| formula | space group | system | method | result | lab value |
|---|---|---|---|---|---|
| Sn3CdO4 | P4/mmm | - | MACE-MPA-0 (machine-learned potential) | minimum optical phonon frequency ω_min at the Γ point (imaginary modes negative) -282.1 cm-1 | - |
| tetragonal barium metatitanate | P4mm | +2% biaxial strain in the (001) plane, other dimensions held | PBE | minimum optical phonon frequency ω_min at the Γ point (imaginary modes negative) -229.8 cm-1 | - |
| SnSi5 | P3m1 | - | GFN1-xTB (tight binding) | minimum optical phonon frequency ω_min at the Γ point (imaginary modes negative) 51.84 cm-1 | - |
| cubic zirconium(III) nitride | - | +1.5% biaxial strain in the (001) plane | PBE | minimum optical phonon frequency ω_min at the Γ point (imaginary modes negative) 436.4 cm-1 | - |
| wurtzite Si0.5Ge0.5 | - | -0.8% biaxial strain in the (0001) plane | PET-OMat-S (machine-learned potential) | minimum optical phonon frequency ω_min at the Γ point (imaginary modes negative) 72.90 cm-1 | - |
| Sc2Se2Te | - | 2D sheet, +1.2% biaxial strain in its plane | MACE-MPA-0+D3(BJ) (machine-learned potential) | minimum optical phonon frequency ω_min at the Γ point (imaginary modes negative) 58.26 cm-1 | - |
| AlInPSb | R3m | on the lattice of InAlAsSb | LDA | minimum optical phonon frequency ω_min at the Γ point (imaginary modes negative) 55.80 cm-1 | - |
| Ta2ZrC3 | P-3m1 | +1.6% uniaxial strain along [0001] | r²SCAN | minimum optical phonon frequency ω_min at the Γ point (imaginary modes negative) 91.21 cm-1 | - |
| ordered Hg0.2Zn0.8S | R3m | - | Stillinger-Weber (force field) | minimum optical phonon frequency ω_min at the Γ point (imaginary modes negative) 38.09 cm-1 | - |
| magnesium tin nitride (MgSnN2) | P3m1 | - | PBEsol | minimum optical phonon frequency ω_min at the Γ point (imaginary modes negative) 125.9 cm-1 | - |
| wurtzite GaP | P63mc | +0.5% uniaxial strain along [11-20] | PBEsol | minimum optical phonon frequency ω_min at the Γ point (imaginary modes negative) 73.42 cm-1 | - |
| NiAs-type nickel monotelluride | P63/mmc | -3% uniaxial strain along [0001] | PBEsol | minimum optical phonon frequency ω_min at the Γ point (imaginary modes negative) 90.09 cm-1 | - |
| α-sodium aluminum dioxide | R-3m | - | PBE | minimum optical phonon frequency ω_min at the Γ point (imaginary modes negative) 189.5 cm-1; mean clamped-ion dielectric constant 2.972; isotropically averaged refractive index n(λ → ∞) 1.724; linear birefringence (e-ray index minus o-ray index) -0.065 | NaAlO2 (Pna21): refractive index = 1.566 (at 589 nm) |
| Zr2NTe | Pmm2 | - | SevenNet-l3i5 (machine-learned potential) | minimum optical phonon frequency ω_min at the Γ point (imaginary modes negative) 86.71 cm-1 | - |
| ordered Si0.625Ge0.375 | P-43m | -2.25% uniaxial strain along [110] | r²SCAN | minimum optical phonon frequency ω_min at the Γ point (imaginary modes negative) 105.5 cm-1 | - |
| hexagonal close-packed elemental ruthenium | - | -1% biaxial strain in the (0001) plane | PET-OMat-S (machine-learned potential) | minimum optical phonon frequency ω_min at the Γ point (imaginary modes negative) 188.7 cm-1 | - |
| In3PAsSb | Imm2 | - | revPBE+D3(BJ) | minimum optical phonon frequency ω_min at the Γ point (imaginary modes negative) 37.50 cm-1 | - |
| rock-salt RbF | Fm-3m | -3% biaxial strain in the (110) plane | PBE | minimum optical phonon frequency ω_min at the Γ point (imaginary modes negative) 129.1 cm-1 | - |
| WCuO3 | Pm-3m | - | PBEsol | minimum optical phonon frequency ω_min at the Γ point (imaginary modes negative) -78.40 cm-1 | - |
| SbAlPAs | P3m1 | - | PBEsol | minimum optical phonon frequency ω_min at the Γ point (imaginary modes negative) 35.88 cm-1 | - |
| CsCl-type ZrCu | - | +3% biaxial strain in the (111) plane | LDA | minimum optical phonon frequency ω_min at the Γ point (imaginary modes negative) 138.1 cm-1 | - |
| CuLiS | F-43m | - | PET-OMAD-S (machine-learned potential) | minimum optical phonon frequency ω_min at the Γ point (imaginary modes negative) 163.8 cm-1 | - |
| WTeO | - | 2D sheet | PBEsol | minimum optical phonon frequency ω_min at the Γ point (imaginary modes negative) 91.34 cm-1 | - |
| Al2CoCu | Fm-3m | - | PBEsol | minimum optical phonon frequency ω_min at the Γ point (imaginary modes negative) 159.7 cm-1 | - |